First-principles data

HSE06 + SOC run on orthorhombic Cu2SnSe2S [#36], electrons in the conduction band finished: thermopower at 900 K for a doping level of 1e+18 cm⁻³ = -216 uV/K, thermopower at 900 K for a doping level of 1e+19 cm⁻³ = -193 uV/K, thermopower at 900 K for a doping level of 1e+20 cm⁻³ = -124 uV/K
r²SCAN+rVV10 run on tetragonal Ca4GeSe5 [#79] finished: max. phonon frequency = 259 1/cm, frequency of the highest longitudinal optical (LO) mode at the Γ point = 259 1/cm, mean vibrational frequency = 145 1/cm, equivalent Debye temperature for the first phonon frequency moment = 277 K, largest phonon band gap = 0 1/cm, zero-point energy = 26.9 meV per atom
DFT-r2SCAN run on marcasite FeS2 finished: one-dimensional rms displacement of Fe atoms at 0 K = 0.034 Å, one-dimensional rms displacement of S atoms at 0 K = 0.041 Å
r²SCAN + SOC run on monoclinic Ag2PO3F [#15], electrons in the conduction band finished: thermopower at 300 K for a doping level of 1e+18 cm⁻³ = -399 uV/K, thermopower at 300 K for a doping level of 1e+19 cm⁻³ = -209 uV/K, thermopower at 300 K for a doping level of 1e+20 cm⁻³ = -67 uV/K
DFT-r2SCAN run on CaSeO4 [I41/a], at 300 K finished: wavenumber below which modes carry 50% of the heat in a polycrystal with 100 nm grains = 96 1/cm, wavenumber below which modes carry 90% of the heat in a polycrystal with 100 nm grains = 210 1/cm
HSE06 + SOC run on monoclinic Cd4SiS6 [#9], hole carriers finished: maximum S²σ/τ at 300 K = 11 ×10¹⁰ W/(m K² s), maximum S²σ/τ at 600 K = 27 ×10¹⁰ W/(m K² s), maximum S²σ/τ at 900 K = 37 ×10¹⁰ W/(m K² s)
r²SCAN+rVV10 run on tetragonal ZnMnAl4Se8 [#81], temperature: 600 K finished: wavenumber below which modes carry 50% of the heat in a polycrystal with 100 nm grains = 47 1/cm, wavenumber below which modes carry 90% of the heat in a polycrystal with 100 nm grains = 105 1/cm
DFT-r2SCAN run on tetragonal Ca8P5Cl [#82] finished: mean vibrational wavenumber of the Ca sublattice = 172 1/cm, mean vibrational wavenumber of the P sublattice = 220 1/cm, mean vibrational wavenumber of the Cl sublattice = 123 1/cm